Simulation summary

We ran PBE+D3(BJ) on a neutral Se-on-Mo antisite in NbMoSe2S2 (P3m1) (24-atom cell, from the pure elements) and found that its formation enthalpy is 5.01 eV.